Mn5Fe (space group P-3m1, No. 164), (10-10) surface plane by r²SCAN → surface formation energy 2.00 J m⁻²
Cr2B (space group Fddd, No. 70), (001) surface plane by r²SCAN → surface formation energy 3.48 J m⁻²
NiGeSi (space group F-43m, No. 216), (110) surface plane, nonmagnetic calculation by RPBE → surface formation energy 0.76 J m⁻²
Zr2Ge (space group I4/mcm), (312) surface by LDA → surface formation energy 2.18 J m⁻²
Bi24RuSb7S48 (space group P1, No. 1), (1-11) surface plane by r2SCAN+rVV10 (remark: may be polar) → surface formation energy 0.45 J m⁻²
LiGeSbTe3 (space group P1, No. 1), (1-10) surface plane by r²SCAN → surface formation energy 0.25 J m⁻²
TmAgTe2 (space group P3m1), (01-13) surface by r2SCAN+rVV10 (remark: perhaps lowered by a distortion) → surface formation energy 0.48 J m⁻²
La16Pd15AuSb32 (space group I-42m, No. 121), (101) surface plane by r2SCAN+rVV10 → surface formation energy 1.01 J m⁻²
LaAs5 (space group P21/m, No. 11), (110) surface plane by r²SCAN → surface formation energy 0.38 J m⁻²
ThCr2Si2-type LaIr2Si2, (104) surface plane by r²SCAN → surface formation energy 1.61 J m⁻²
fcc Ca (space group Fm-3m, No. 225), (311) surface plane by r2SCAN+rVV10 → surface formation energy 0.63 J m⁻²
Li3AgNb8O22 (space group P1), (011) surface by r²SCAN (remark: perhaps lowered by a distortion) → surface formation energy 0.78 J m⁻²
Lu4Zr3O12 (space group P-1, No. 2), (1-20) surface plane by r²SCAN → surface formation energy 1.15 J m⁻²
Sc3SbN2 (space group P63/mmc, No. 194), (10-10) surface plane by r2SCAN+rVV10 → surface formation energy 1.43 J m⁻²
V2O2(OH)3 (space group Cm, No. 8), (010) surface plane by r2SCAN+D4 → surface formation energy 1.41 J m⁻²
Sb(N3)3 (space group R-3, No. 148), (2-1-13) surface plane by r2SCAN+rVV10 → surface formation energy 0.23 J m⁻²